Computed values

Q: What does DFT-PBEsol give for SnCO4 (space group P2_1)?
A: The electron effective mass is 0.46 m_0.

Q: What does PET-OMAD-S (machine-learned potential) give for ordered Cd0.5Hg0.5S (space group R3m) (remark: without LO-TO splitting)?
A: The maximum zone-center phonon frequency (no LO-TO splitting) is 290 cm-1.

Q: What does PET-OMat-S (machine-learned potential) give for Mg3Hg3Se5S (space group Cm) (+1.5% biaxial strain in the (001) plane)?
A: The mean atomic volume is 28.6 A^3/atom.

Q: What does SevenNet-l3i5 (machine-learned potential) give for PbTaNb2O6 (space group Amm2)?
A: The min. optical phonon freq. at Γ (imag. as negative) is -54.27 cm-1.

Q: What does DFT-r2SCAN give for In3Sn (space group C2/m)?
A: The mean atomic volume is 26.7 A^3/atom.

Task: estimate the PET-MAD-S 1.6 (machine-learned potential) result for Zr2TaNb2N5 (space group R3m) ((0001) in-plane biaxial strain of -0.75%).
Answer: mean atomic volume 11.3 A^3/atom

Task: estimate the DFT-PBEsol result for Cs4SeS4 (space group P-43m) (+4.5% biaxial strain in the (111) plane) (remark: without LO-TO splitting).
Answer: maximum zone-center phonon frequency (no LO-TO splitting) 275 cm-1

Task: estimate the SevenNet-l3i5 (machine-learned potential) result for ordered Ga0.75Al0.25Sb (space group R3m) ([0001]–[1-100] shear strain: +1.12%).
Answer: strain energy per atom 0.178 meV per atom and shear component of the stress tensor 0.171 GPa

Task: estimate the DFT-r2SCAN result for ordered Hf0.25Zr0.75O2 (space group P-4m2) ([110] axis strained uniaxially by +0.8%).
Answer: electron effective mass 0.89 m_0

Q: What does DFT-PBEsol give for HfWC (space group Pnma)?
A: The mean atomic volume is 13.7 A^3/atom.

Task: estimate the SevenNet-0 (machine-learned potential) result for ordered Mg0.25Zn0.75S0.5Se0.5 (space group P3m1) ([1-100] axis strained uniaxially by +1%).
Answer: mean atomic volume 22.8 A^3/atom

Q: What does WC+SOC give for GeTe (space group Fm-3m) (on the lattice of MnTe) (remark: doubtful)?
A: The density of electronic states g(E) within roughly 0.2 eV on either side of the Fermi level is 0.168 states/eV per atom.

Q: What does DFT (LDA) give for Mg2Cu (space group Fddd) ([010] axis strained uniaxially by +1%)?
A: The density of electronic states g(E) within roughly 0.4 eV on either side of the Fermi level is 0.313 states/eV per atom.

Task: estimate the DFT-r2SCAN result for ordered Cd0.5Zn0.5Sn2O5 (space group Amm2) (at the lattice parameters of MgZnSn4O10).
Answer: mean nearest-neighbor separation 2.007 angstrom and mean Cd-site bond distance (CN = 6) 2.254 angstrom

Task: estimate the PET-MAD-S 1.6+D3(BJ) (machine-learned potential) result for demicheleite-(Br) (BiSBr) (space group Pnma) ((010) in-plane biaxial strain of +1%).
Answer: strain energy per atom 0.654 meV per atom and avg. in-plane stress (+ = tension) 0.385 GPa

Q: What does DFT-PBEsol give for TiNbMo2 (space group Imm2) ([100] axis strained uniaxially by -0.8%)?
A: The density of electronic states g(E) within roughly 0.2 eV on either side of the Fermi level is 0.832 states/eV per atom, the average electron speed at the Fermi level is 4.464 10⁵ m/s, the strain energy per atom is 0.863 meV per atom and the tension-positive uniaxial stress is -2.003 GPa.